Simulation summary

| Compound | System | Functional | Remark | Threshold recoil energy [eV] | Ratio of the threshold recoil energy to the frozen-atom removal energy |
|---|---|---|---|---|---|
| Si(100)-(2×1), with one H on each dimer atom, then modified (added HCl: 3.4 per nm²) | recoil ejection of SiCl3 from the surface, kick along the outward normal to the group SiCl3 as a whole, which has 1 Si-Si bond to the surface and whose Si lies 1.19 Å below the highest atom, 1.18 nm² cell at 0 K | r2SCAN molecular dynamics | this method missed its lab check on differences between elements' cohesive energies; the threshold for a recoil of one of its atoms alone could be quite different | 4.19 | 1.44 |